Relaxed structures from a DFT study of interstitial Mn at the 90° Shockley partial in Si (Fd-3m)

They can include metastable forms and reference structures, such as a clean host or a free molecule. Learned potentials proposed many of the starting structures, and made any amorphous part.

The defect in the dipole's cell (MnSi576, charge +2, net moment 5 μB), relaxed in r2SCAN:
577
Lattice="18.8433 -18.9121 -0.0004 21.0148 18.9121 -0.0003 0 0 15.3992" pbc="T T T"
Si 23.084 -12.992 0.045
Si 18.677 -12.2 0.042
Si 25.257 -12.159 0.035
Si 11.936 -9.836 0.041
Si 14.178 -9.043 0.002
Si 26.249 9.067 0
Si 21.782 9.854 0
Si 15.17 12.168 0.036
Si 21.752 12.214 0.042
Si 17.342 12.999 0.045
Si 21.009 -16.151 0.106
Si 16.565 -15.346 0.095
Si 16.463 -12.988 0.053
Si 7.474 -6.636 0.057
Si 9.708 -5.78 0.052
Si 9.697 -3.364 0.07
Si 31.777 -2.89 0.129
Si 5.067 -2.745 0.113
Si 35.371 2.75 0.115
Si 8.647 2.897 0.128
Si 30.783 3.344 0.148
Si 4.342 3.568 0.104
Si 30.74 5.823 0.078
Si 32.976 6.676 0.051
Si 28.482 9.876 0.055
Si 23.967 13.001 0.052
Si 17.246 15.351 0.104
Si 23.871 15.361 0.097
Si 19.421 16.16 0.106
Si 37.951 -0.395 0.197
Si 2.482 0.404 0.199
Si 4.739 -0.39 0.265
Si 35.693 0.397 0.267
Si 31.325 -0.613 0.543
Si 9.09 0.62 0.534
Si 29.056 -0.62 1.428
Si 11.36 0.629 1.422
Si 15.742 -0.394 1.687
Si 22.409 -0.389 1.75
Si 18.004 0.396 1.749
Si 24.672 0.399 1.691
Si 26.369 -5.929 1.839
Si 26.428 -3.591 1.801
Si 13.149 -3.469 1.823
Si 19.898 -3.541 1.823
Si 28.642 -2.905 1.783
Si 15.45 -2.739 1.816
Si 22.135 -2.738 1.812
Si 18.281 2.744 1.812
Si 24.964 2.743 1.823
Si 11.775 2.911 1.782
Si 27.261 3.494 1.843
Si 13.99 3.597 1.799
Si 20.516 3.552 1.827
Si 14.052 5.935 1.839
Si 15.299 -9.833 1.933
Si 21.948 -9.844 1.916
Si 28.52 -9.799 1.862
Si 17.531 -9.051 1.918
Si 24.144 -9.039 1.905
Si 30.738 -6.79 1.857
Si 17.561 -6.689 1.874
Si 24.163 -6.696 1.863
Si 19.794 -5.9 1.864
Si 13.088 -5.849 1.88
Si 20.627 5.911 1.864
Si 27.333 5.87 1.891
Si 16.257 6.704 1.863
Si 22.859 6.706 1.879
Si 9.686 6.797 1.857
Si 16.28 9.047 1.905
Si 22.894 9.068 1.919
Si 11.903 9.806 1.862
Si 18.475 9.854 1.917
Si 25.125 9.851 1.935
Si 17.699 -16.144 2.03
Si 19.895 -15.348 2.022
Si 13.101 -13.009 1.994
Si 19.789 -12.993 1.973
Si 15.328 -12.202 1.97
Si 21.986 -12.198 1.963
Si 10.819 -9.016 1.966
Si 10.83 -6.612 1.964
Si 32.916 -5.984 1.966
Si 6.315 -5.879 1.989
Si 32.86 -3.652 2.041
Si 6.245 -3.507 2.025
Si 34.992 -2.767 2.039
Si 8.466 -2.645 2.031
Si 5.439 2.769 2.039
Si 34.213 3.534 2.029
Si 7.567 3.661 2.04
Si 7.508 5.992 1.966
Si 29.584 6.639 1.979
Si 29.615 9.046 1.966
Si 18.441 12.208 1.964
Si 25.106 12.222 1.97
Si 20.638 13.004 1.974
Si 20.536 15.359 2.023
Si 22.732 16.153 2.03
Si 1.412 -0.4 2.117
Si 39.018 0.409 2.117
Si 32.013 2.636 2.109
Si 34.633 -0.421 2.216
Si 5.805 0.423 2.213
Si 8.086 -0.308 2.394
Si 32.35 0.292 2.405
Si 12.373 -0.302 3.417
Si 28.041 0.309 3.421
Si 25.748 -0.402 3.59
Si 14.667 0.407 3.587
Si 29.649 -3.75 3.733
Si 16.551 -3.537 3.747
Si 23.199 -3.532 3.741
Si 18.813 -2.751 3.744
Si 25.422 -2.744 3.717
Si 12.025 -2.643 3.74
Si 19.08 -0.4 3.68
Si 21.335 0.408 3.681
Si 28.397 2.647 3.747
Si 14.995 2.749 3.715
Si 21.604 2.758 3.745
Si 17.217 3.54 3.74
Si 10.773 3.758 3.733
Si 18.641 -9.84 3.848
Si 25.226 -9.826 3.834
Si 27.422 -9.052 3.789
Si 20.856 -9.048 3.836
Si 14.2 -6.662 3.809
Si 20.884 -6.69 3.794
Si 27.424 -6.732 3.769
Si 29.643 -6.055 3.769
Si 16.455 -5.899 3.794
Si 23.099 -5.888 3.782
Si 23.865 3.551 3.752
Si 17.322 5.896 3.782
Si 23.965 5.912 3.796
Si 10.779 6.063 3.771
Si 12.998 6.739 3.769
Si 19.536 6.701 3.794
Si 26.216 6.684 3.818
Si 13.001 9.059 3.789
Si 19.568 9.059 3.837
Si 15.197 9.834 3.835
Si 21.782 9.854 3.849
Si 16.566 -15.346 3.948
Si 16.461 -12.987 3.902
Si 23.084 -12.992 3.895
Si 18.676 -12.199 3.891
Si 25.256 -12.159 3.885
Si 11.935 -9.841 3.888
Si 14.174 -9.043 3.852
Si 7.476 -6.649 3.905
Si 9.706 -5.782 3.9
Si 9.696 -3.366 3.919
Si 30.719 3.388 3.939
Si 30.727 5.802 3.905
Si 32.955 6.673 3.908
Si 26.254 9.063 3.853
Si 28.491 9.864 3.889
Si 15.169 12.167 3.885
Si 21.753 12.213 3.892
Si 17.342 12.999 3.896
Si 23.967 13 3.901
Si 23.871 15.36 3.946
Si 21.009 -16.152 3.956
Si 31.777 -2.894 3.978
Si 5.067 -2.745 3.963
Si 37.951 -0.395 4.049
Si 2.481 0.404 4.049
Si 35.373 2.754 3.972
Si 8.647 2.898 3.978
Si 4.341 3.569 3.953
Si 17.246 15.351 3.955
Si 19.421 16.16 3.957
Si 4.739 -0.39 4.115
Si 35.694 0.398 4.117
Si 31.331 -0.618 4.393
Si 9.09 0.62 4.384
Si 29.061 -0.625 5.272
Si 11.359 0.629 5.272
Si 15.742 -0.395 5.536
Si 24.672 0.403 5.537
Si 26.43 -3.59 5.649
Si 28.644 -2.905 5.633
Si 22.411 -0.388 5.598
Si 18.005 0.395 5.598
Si 11.775 2.91 5.632
Si 13.989 3.596 5.649
Si 28.52 -9.799 5.711
Si 30.737 -6.789 5.707
Si 17.561 -6.689 5.724
Si 24.163 -6.695 5.712
Si 19.794 -5.9 5.714
Si 26.369 -5.928 5.689
Si 13.087 -5.85 5.729
Si 13.149 -3.47 5.672
Si 19.899 -3.541 5.673
Si 15.45 -2.739 5.666
Si 22.135 -2.737 5.661
Si 18.283 2.744 5.661
Si 24.969 2.747 5.667
Si 27.267 3.486 5.673
Si 20.518 3.551 5.673
Si 14.053 5.934 5.689
Si 20.626 5.91 5.714
Si 27.338 5.865 5.73
Si 16.258 6.703 5.712
Si 22.857 6.704 5.725
Si 9.686 6.797 5.707
Si 11.903 9.807 5.712
Si 13.1 -13.013 5.835
Si 19.788 -12.992 5.823
Si 15.325 -12.204 5.82
Si 21.986 -12.198 5.813
Si 15.299 -9.834 5.78
Si 21.948 -9.844 5.766
Si 17.53 -9.052 5.767
Si 10.816 -9.017 5.811
Si 24.144 -9.039 5.754
Si 10.829 -6.613 5.812
Si 32.917 -5.986 5.816
Si 6.317 -5.882 5.834
Si 7.508 5.992 5.816
Si 29.592 6.638 5.812
Si 16.28 9.047 5.755
Si 29.613 9.042 5.811
Si 22.895 9.066 5.768
Si 18.475 9.853 5.767
Si 25.125 9.853 5.781
Si 18.441 12.207 5.814
Si 25.106 12.223 5.82
Si 20.638 13.003 5.823
Si 17.701 -16.143 5.88
Si 19.897 -15.347 5.873
Si 32.86 -3.655 5.89
Si 6.246 -3.51 5.873
Si 34.989 -2.763 5.888
Si 8.466 -2.646 5.88
Si 31.971 2.653 5.885
Si 5.438 2.769 5.889
Si 34.187 3.528 5.874
Si 7.567 3.661 5.89
Si 20.536 15.359 5.873
Si 22.732 16.152 5.88
Si 1.413 -0.4 5.967
Si 39.02 0.41 5.967
Si 34.625 -0.416 6.063
Si 5.805 0.423 6.063
Si 8.085 -0.309 6.244
Si 32.345 0.316 6.244
Si 12.373 -0.302 7.266
Si 28.042 0.308 7.264
Si 25.749 -0.401 7.434
Si 14.667 0.407 7.436
Si 19.08 -0.4 7.529
Si 21.335 0.408 7.528
Si 27.423 -9.051 7.638
Si 20.885 -6.69 7.643
Si 27.425 -6.731 7.618
Si 29.644 -6.055 7.62
Si 16.455 -5.899 7.643
Si 23.099 -5.888 7.632
Si 29.651 -3.75 7.583
Si 16.551 -3.537 7.596
Si 23.2 -3.532 7.589
Si 18.813 -2.75 7.593
Si 25.422 -2.744 7.565
Si 12.026 -2.643 7.589
Si 28.397 2.647 7.584
Si 14.995 2.75 7.565
Si 21.603 2.758 7.593
Si 17.217 3.54 7.589
Si 23.863 3.551 7.593
Si 10.773 3.758 7.582
Si 17.322 5.896 7.633
Si 23.965 5.912 7.643
Si 10.779 6.063 7.62
Si 12.998 6.739 7.618
Si 19.536 6.701 7.644
Si 13.001 9.059 7.639
Si 16.461 -12.987 7.75
Si 23.084 -12.991 7.744
Si 18.676 -12.199 7.742
Si 25.257 -12.158 7.735
Si 11.935 -9.841 7.732
Si 18.641 -9.84 7.697
Si 25.226 -9.825 7.684
Si 14.174 -9.043 7.7
Si 20.856 -9.048 7.686
Si 14.2 -6.662 7.657
Si 9.706 -5.781 7.747
Si 30.728 5.801 7.742
Si 26.217 6.684 7.651
Si 19.568 9.059 7.686
Si 26.253 9.063 7.7
Si 15.198 9.833 7.685
Si 21.782 9.854 7.697
Si 28.491 9.865 7.731
Si 15.17 12.166 7.735
Si 21.753 12.213 7.742
Si 17.342 12.999 7.745
Si 21.01 -16.151 7.806
Si 16.564 -15.346 7.797
Si 7.476 -6.648 7.753
Si 9.697 -3.366 7.768
Si 31.778 -2.893 7.827
Si 5.067 -2.745 7.811
Si 35.371 2.754 7.805
Si 8.647 2.898 7.827
Si 30.72 3.387 7.757
Si 4.342 3.569 7.803
Si 32.955 6.673 7.75
Si 23.968 13 7.751
Si 17.245 15.352 7.802
Si 23.871 15.36 7.797
Si 19.421 16.16 7.805
Si 37.95 -0.395 7.898
Si 2.482 0.404 7.898
Si 4.739 -0.39 7.964
Si 35.693 0.399 7.962
Si 31.334 -0.614 8.23
Si 9.09 0.62 8.234
Si 29.064 -0.625 9.112
Si 11.36 0.629 9.121
Si 15.742 -0.394 9.386
Si 22.41 -0.389 9.446
Si 18.005 0.396 9.447
Si 24.672 0.401 9.381
Si 26.37 -5.927 9.538
Si 26.43 -3.589 9.498
Si 13.149 -3.469 9.522
Si 19.899 -3.541 9.522
Si 28.646 -2.905 9.483
Si 15.45 -2.739 9.515
Si 22.135 -2.738 9.51
Si 18.281 2.744 9.51
Si 24.964 2.745 9.51
Si 11.775 2.911 9.482
Si 27.26 3.492 9.505
Si 13.99 3.597 9.498
Si 20.516 3.553 9.519
Si 14.052 5.935 9.539
Si 15.299 -9.833 9.628
Si 21.948 -9.844 9.616
Si 28.52 -9.799 9.561
Si 17.531 -9.051 9.617
Si 24.144 -9.038 9.604
Si 30.738 -6.79 9.556
Si 17.561 -6.689 9.573
Si 24.164 -6.695 9.562
Si 19.794 -5.9 9.563
Si 13.088 -5.85 9.577
Si 20.627 5.911 9.565
Si 27.333 5.868 9.568
Si 29.584 6.641 9.642
Si 16.257 6.704 9.562
Si 22.859 6.706 9.57
Si 9.686 6.797 9.557
Si 16.28 9.047 9.605
Si 22.893 9.068 9.617
Si 11.904 9.806 9.562
Si 18.475 9.854 9.616
Si 25.124 9.851 9.627
Si 17.7 -16.143 9.728
Si 19.896 -15.347 9.722
Si 13.101 -13.01 9.676
Si 19.79 -12.992 9.672
Si 15.328 -12.203 9.67
Si 21.987 -12.197 9.663
Si 10.819 -9.017 9.656
Si 10.83 -6.612 9.659
Si 32.917 -5.987 9.665
Si 6.315 -5.879 9.68
Si 32.861 -3.655 9.738
Si 6.245 -3.507 9.723
Si 34.99 -2.765 9.737
Si 8.466 -2.645 9.729
Si 32.003 2.633 9.671
Si 5.439 2.769 9.739
Si 34.207 3.533 9.722
Si 7.568 3.661 9.74
Si 7.508 5.992 9.666
Si 29.615 9.047 9.655
Si 18.441 12.208 9.663
Si 25.106 12.222 9.671
Si 20.638 13.004 9.672
Si 20.535 15.359 9.722
Si 22.732 16.153 9.729
Si 1.413 -0.399 9.817
Si 39.019 0.409 9.816
Si 34.631 -0.417 9.911
Si 5.806 0.423 9.913
Si 8.086 -0.308 10.094
Si 32.347 0.3 10.093
Si 12.374 -0.302 11.116
Si 28.042 0.285 11.113
Si 25.742 -0.405 11.281
Si 14.668 0.407 11.286
Si 29.652 -3.75 11.432
Si 16.551 -3.537 11.446
Si 23.197 -3.534 11.439
Si 18.812 -2.751 11.443
Si 25.421 -2.749 11.415
Si 12.027 -2.643 11.439
Si 19.078 -0.4 11.378
Si 21.334 0.407 11.376
Si 28.375 2.63 11.409
Si 14.996 2.75 11.415
Si 21.594 2.757 11.442
Si 17.218 3.541 11.439
Si 23.853 3.558 11.427
Si 10.773 3.758 11.432
Si 18.641 -9.84 11.546
Si 25.226 -9.825 11.534
Si 27.423 -9.051 11.488
Si 14.178 -9.043 11.55
Si 20.856 -9.048 11.535
Si 14.2 -6.662 11.507
Si 20.884 -6.691 11.493
Si 27.425 -6.731 11.468
Si 29.645 -6.056 11.47
Si 16.455 -5.9 11.493
Si 23.099 -5.89 11.482
Si 17.321 5.897 11.482
Si 23.961 5.917 11.495
Si 10.779 6.063 11.47
Si 12.998 6.739 11.469
Si 19.535 6.702 11.493
Si 26.218 6.683 11.49
Si 13.001 9.06 11.489
Si 19.568 9.06 11.536
Si 15.197 9.834 11.535
Si 21.782 9.855 11.547
Si 16.566 -15.346 11.646
Si 16.464 -12.987 11.599
Si 23.084 -12.991 11.594
Si 18.678 -12.199 11.591
Si 25.257 -12.158 11.585
Si 11.936 -9.837 11.578
Si 7.474 -6.637 11.602
Si 9.708 -5.78 11.595
Si 9.697 -3.364 11.618
Si 30.765 3.345 11.553
Si 30.738 5.828 11.568
Si 32.976 6.674 11.607
Si 26.248 9.066 11.553
Si 28.482 9.876 11.565
Si 15.17 12.168 11.586
Si 21.752 12.214 11.591
Si 17.342 13 11.595
Si 23.967 13.002 11.6
Si 23.871 15.361 11.646
Si 21.01 -16.151 11.655
Si 31.781 -2.894 11.676
Si 5.067 -2.745 11.661
Si 37.951 -0.395 11.748
Si 2.482 0.404 11.748
Si 35.372 2.752 11.66
Si 8.647 2.898 11.677
Si 4.342 3.569 11.653
Si 17.245 15.352 11.653
Si 19.421 16.16 11.656
Si 4.739 -0.39 11.814
Si 35.693 0.398 11.813
Si 31.335 -0.616 12.082
Si 9.09 0.62 12.084
Si 29.068 -0.631 12.966
Si 11.36 0.629 12.971
Si 15.743 -0.393 13.236
Si 24.665 0.379 13.234
Si 26.43 -3.59 13.348
Si 28.646 -2.911 13.333
Si 22.398 -0.394 13.298
Si 18.006 0.396 13.298
Si 11.776 2.911 13.331
Si 13.99 3.597 13.348
Si 28.52 -9.798 13.411
Si 30.738 -6.789 13.407
Si 17.56 -6.689 13.423
Si 24.164 -6.695 13.412
Si 19.793 -5.901 13.413
Si 26.37 -5.929 13.388
Si 13.092 -5.847 13.428
Si 13.15 -3.467 13.372
Si 19.896 -3.543 13.372
Si 15.451 -2.738 13.365
Si 22.132 -2.742 13.361
Si 18.281 2.745 13.361
Si 24.887 2.729 13.367
Si 27.188 3.449 13.356
Si 20.517 3.554 13.373
Si 14.052 5.935 13.389
Si 20.625 5.912 13.414
Si 27.313 5.882 13.43
Si 16.257 6.704 13.412
Si 22.857 6.708 13.424
Si 9.686 6.798 13.407
Si 11.903 9.807 13.412
Si 13.11 -13.011 13.535
Si 19.79 -12.992 13.522
Si 15.335 -12.202 13.519
Si 21.987 -12.198 13.513
Si 15.3 -9.833 13.48
Si 21.948 -9.844 13.466
Si 17.532 -9.052 13.467
Si 10.839 -9.007 13.51
Si 24.144 -9.038 13.454
Si 10.832 -6.602 13.511
Si 32.917 -5.985 13.516
Si 6.315 -5.88 13.534
Mn 29.571 4.234 13.543
Si 7.508 5.992 13.516
Si 29.601 6.73 13.506
Si 16.28 9.048 13.455
Si 22.892 9.07 13.468
Si 29.61 9.131 13.511
Si 18.475 9.854 13.466
Si 25.122 9.854 13.481
Si 18.441 12.208 13.513
Si 25.104 12.225 13.52
Si 20.638 13.004 13.523
Si 17.702 -16.143 13.579
Si 19.897 -15.347 13.572
Si 32.86 -3.652 13.591
Si 6.245 -3.507 13.573
Si 34.99 -2.763 13.588
Si 8.467 -2.646 13.58
Si 31.998 2.638 13.587
Si 5.439 2.769 13.588
Si 34.206 3.533 13.573
Si 7.568 3.661 13.59
Si 20.536 15.359 13.572
Si 22.732 16.153 13.579
Si 1.413 -0.399 13.667
Si 39.019 0.41 13.666
Si 34.629 -0.415 13.763
Si 5.806 0.423 13.763
Si 8.086 -0.309 13.944
Si 32.339 0.298 13.953
Si 12.374 -0.301 14.966
Si 28.04 0.285 14.953
Si 25.741 -0.406 15.14
Si 14.668 0.407 15.136
Si 19.077 -0.401 15.23
Si 21.333 0.406 15.232
Si 27.422 -9.051 15.338
Si 20.884 -6.691 15.343
Si 27.425 -6.731 15.318
Si 29.644 -6.056 15.32
Si 16.455 -5.9 15.343
Si 23.099 -5.89 15.332
Si 29.65 -3.75 15.285
Si 16.55 -3.537 15.297
Si 23.197 -3.534 15.29
Si 18.812 -2.751 15.294
Si 25.421 -2.75 15.266
Si 12.027 -2.643 15.29
Si 28.371 2.62 15.322
Si 14.996 2.75 15.265
Si 21.594 2.757 15.295
Si 17.218 3.541 15.29
Si 23.853 3.557 15.318
Si 10.773 3.758 15.282
Si 17.321 5.897 15.332
Si 23.961 5.918 15.343
Si 10.779 6.063 15.32
Si 12.998 6.74 15.318
Si 19.535 6.702 15.344
Si 13.001 9.059 15.339
Si 18.641 -9.84 15.397
Si 25.226 -9.825 15.384
Si 20.856 -9.049 15.386
Si 14.2 -6.661 15.359
Si 26.218 6.684 15.377
Si 19.568 9.06 15.386
Si 15.197 9.834 15.384
